First-principles data

- tetragonal Al₂Co₂CuIr (space group P-4m2, tetragonal): revPBE (remark: not the ground state) net magnetic moment μ 0.58 Bohr magnetons per atom
- orthorhombic FeSTe (space group Pmn2₁, orthorhombic), strained +4.5% in shear between [001] and [100]: GGA-PBEsol lowest optical-branch frequency at the BZ center (negative for an imaginary mode) 126.5 cm^-1